First-principles data

* Ag2BaCaZn2 (P-3m1), (11-20) surface plane, 9.3 Å slab: r2SCAN work function 2.98 eV
* PtSeTe (C2/m), (010) surface plane, 4.0 Å slab: r2SCAN (remark: doubtful: it includes the strain energy of another functional's geometry) surface energy 0.58 J/m2
* PtSe4Sn (C2/m), free-standing 2D crystal, 3-layer stack: optB88-vdW cleavage energy 0.38 J/m2
* AlIrLiTa (F-43m), (110) surface plane, 10.8 Å slab: r2SCAN+SOC (remark: doubtful: it includes the strain energy of another functional's geometry) surface energy 2.46 J/m2
* Ga2Ir2MgSc, (11-20) slab, slab thickness of about 9 Å: TM work function 4.40 eV
* CoS2O6F2 (P-3), sheet, 1 layer: r2SCAN (remark: doubtful: it includes the strain energy of another functional's geometry) energy of formation -1.56 eV/atom
* Ge3NaSi3 (Cmc21): PBEsol volume 20.2 Å³/atom
* CsTe3YZn (Cmcm), Au dopant on a Zn site (Au(Zn)), 1 out of 6: mBEEF calculated widest gap near the Fermi level 1.787 eV, calculated gap between filled and empty levels 0.000 eV